Simulation summary

1. amorphous InGaZnO4 with a low mass density of 5.24 g cm⁻³, O atom (neighbours In at 2.01 Å (which has 4 O), In at 2.11 Å (4 O), In at 2.14 Å (6 O); 2.23 Å from the defect) at an O vacancy (charge +1; the missing O was bonded to 2 In and 1 Zn; nearest metals Zn at 1.9 Å, In at 2.3 Å, In at 2.5 Å, Ga at 3.1 Å and Ga at 3.8 Å): r2SCAN (remark: a learned potential made the glass; this form is never the stable one in HSE06) local s spin magnetization inside the PAW sphere 0.007 electrons, p-electron spin moment of the atom within its PAW sphere 0.028 electrons